Simulation summary

optB88-vdW//rev-vdW-DF2 gives the decomposition of adsorbed N(CH3)2 to adsorbed CH3NCH2 and adsorbed H on silicon-terminated HfSi(210) (indexed with b < c < a) (remark: not checked against measurements) a reaction energy at infinite separation of the adsorbed species of 0.33 eV.
r2SCAN+rVV10//rev-vdW-DF2 predicts that H atom transfer from adsorbed SiH2Cl2 to the Si-terminated CoSi2(111) surface, leaving SiHCl2* (remark: not checked against measurements) has a reaction energy at infinite separation of the adsorbed species of -1.28 eV.